Calculated properties

## C15 ZrFe2 (Fd-3m), (100) surface, ending in Zr over 2 Fe and, on the other side, ending in 2 Fe over Zr
r²SCAN results
surface energy averaged over both terminations: 2.50 J/m²
average tensile surface stress (τ_11 + τ_22)/2: 1.5 N/m

## WCrN2(001) slab (Amm2), W-terminated, with Cr beneath and, on the other side, terminated by 2 N, with Cr beneath
r²SCAN results
surface energy averaged over both terminations: 2.25 J/m²
average tensile surface stress (τ_11 + τ_22)/2: 4.4 N/m

## Cd2Sn2SbP3 (C2), (20-1) surface, ending in half a plane of P over Sn and, on the other side, ending in half a plane of P over Cd
r2SCAN+rVV10 results
surface energy averaged over both terminations: 0.79 J/m²
occupied surface-state energy referenced to the valence band top: 0.17 eV
average tensile surface stress (τ_11 + τ_22)/2: 0.2 N/m

## MnCr3Zr2(001) slab (C2/m), Zr-terminated, with Mn beneath and, on the other side, terminated by 3 Cr, with Zr beneath
r²SCAN results
surface energy averaged over both terminations: 2.06 J/m²
average tensile surface stress (τ_11 + τ_22)/2: 0.1 N/m

## In3GaP4 (P-43m), (210) surface, ending in P over 2 In and, on the other side, ending in P over InGa
r²SCAN results
surface energy averaged over both terminations: 0.96 J/m²
average tensile surface stress (τ_11 + τ_22)/2: 1.9 N/m

## Sb4Se3S3(001) slab (Pmc21), S-terminated, with Sb beneath and, on the other side, Se-terminated, with Sb beneath
r2SCAN+rVV10 results
surface energy averaged over both terminations: 0.24 J/m²
average tensile surface stress (τ_11 + τ_22)/2: 0.1 N/m

## TaBi3O7(001) slab (C2221), Bi2O3-terminated, with O beneath and, on the other side, O-terminated, with O and BiTa beneath
r²SCAN results
surface energy averaged over both terminations: 0.54 J/m²
average tensile surface stress (τ_11 + τ_22)/2: 0.2 N/m

## Ag6GeO8S(101) slab (I41/amd), O-terminated, with 2 Ag, 2 O and O beneath and, on the other side, O-terminated, with Ag beneath
r²SCAN results
surface energy averaged over both terminations: 0.56 J/m²
average tensile surface stress (τ_11 + τ_22)/2: 0.9 N/m

## NiBi2O6(001) slab (P42/mnm), NiO2-terminated, with BiO2 beneath and, on the other side, BiO2-terminated, with BiO2 beneath
r²SCAN results
surface energy averaged over both terminations: 1.26 J/m²
average tensile surface stress (τ_11 + τ_22)/2: 1.1 N/m

## Ni2CoSe4 (C2/m), (001) surface, ending in half a plane of Ni over Se
r²SCAN results
surface energy averaged over both terminations: 0.58 J/m²
average tensile surface stress (τ_11 + τ_22)/2: 1.1 N/m

## CdHgTeS(0001) slab (R3m), Te-terminated, with Hg beneath and, on the other side, Cd-terminated, with S beneath
r2SCAN+rVV10 results
surface energy averaged over both terminations: 0.62 J/m²
average tensile surface stress (τ_11 + τ_22)/2: 0.2 N/m

## Al16Ru7Sc6(100) slab (Fm-3m), Sc4Ru3-terminated, with 4 Al beneath and, on the other side, terminated by 4 Al, with 4 Al and Sc beneath
r²SCAN results
surface energy averaged over both terminations: 1.91 J/m²
average tensile surface stress (τ_11 + τ_22)/2: 1.6 N/m

## Sn3Rh4YSr2(101) slab (P-4m2), Sr-terminated, with RhSn beneath and, on the other side, Sr-terminated, with YRh beneath
r²SCAN results
surface energy averaged over both terminations: 1.09 J/m²
average tensile surface stress (τ_11 + τ_22)/2: 1.2 N/m

## Cu2In2SeS3 (C2), (001) surface, ending in Cu over S and, on the other side, ending in S over In
r²SCAN results
surface energy averaged over both terminations: 0.50 J/m²
average tensile surface stress (τ_11 + τ_22)/2: -0.1 N/m

## AlTi3C(111) slab (Pm-3m), C-terminated, with Ti3Al beneath and, on the other side, Ti3Al-terminated, with C beneath
r²SCAN results
surface energy averaged over both terminations: 2.68 J/m²
average tensile surface stress (τ_11 + τ_22)/2: 1.3 N/m

## Ga8As7P(110) slab (F-43m), Ga4As4-terminated, with Ga4As3P beneath and, on the other side, Ga4As3P-terminated, with Ga4As4 beneath
r²SCAN results
surface energy averaged over both terminations: 0.73 J/m²
average tensile surface stress (τ_11 + τ_22)/2: 0.6 N/m

## SbAs3Se6(10-1) slab (P21/m), Se-terminated, with Sb, Se and AsSe beneath and, on the other side, Se-terminated, with As, Se and As beneath
r2SCAN+rVV10 results
surface energy averaged over both terminations: 0.26 J/m²
E_CBM − E_SS (lowest unoccupied surface state): 0.13 eV
average tensile surface stress (τ_11 + τ_22)/2: 0.4 N/m

## InMg2(0001) slab (P-62m), Mg3In-terminated, with Mg3In2 beneath and, on the other side, Mg3In2-terminated, with Mg3In beneath
r²SCAN results
surface energy averaged over both terminations: 0.65 J/m²
average tensile surface stress (τ_11 + τ_22)/2: 0.1 N/m

## Sn5Se7 (C2/m), (100) surface, ending in Sn over Se, Se, Sn (out of SnSe) and Se and, on the other side, ending in Se (out of SnSe) over Sn and Se
r2SCAN+rVV10 results
surface energy averaged over both terminations: 0.37 J/m²
average tensile surface stress (τ_11 + τ_22)/2: 0.8 N/m

## PbHgCa(0001) slab (P63/mmc), Ca-terminated, with HgPb beneath and, on the other side, HgPb-terminated, with Ca beneath
r²SCAN results
surface energy averaged over both terminations: 0.51 J/m²
average tensile surface stress (τ_11 + τ_22)/2: -0.3 N/m

## Zn4CdS5(10-10) slab (P3m1), Cd2Zn3S5-terminated, with Zn5S5 beneath and, on the other side, Zn5S5-terminated, with Cd2Zn3S5 beneath
r²SCAN results
surface energy averaged over both terminations: 0.42 J/m²
average tensile surface stress (τ_11 + τ_22)/2: 0.3 N/m

## lithium gallosilicate bromide sodalite (Ga3Li4Si3O12Br), (110)-oriented surface, Li2Br-terminated, with O beneath and, on the other side, O-terminated, with GaSiO beneath
r²SCAN results
surface energy averaged over both terminations: 1.20 J/m²
average tensile surface stress (τ_11 + τ_22)/2: -0.6 N/m

## AlAgTeSe(011) slab (I212121), Ag-terminated, with Te beneath and, on the other side, Se-terminated, with Al beneath
r2SCAN+rVV10 results
surface energy averaged over both terminations: 0.43 J/m²
average tensile surface stress (τ_11 + τ_22)/2: 0.2 N/m

## MgMnIn4Se8 (R3m), (10-11) surface, ending in half a plane of In over Mg and, on the other side, ending in half a plane of In over In and 4 Se
r2SCAN+rVV10 results
surface energy averaged over both terminations: 0.64 J/m²
average tensile surface stress (τ_11 + τ_22)/2: 0.6 N/m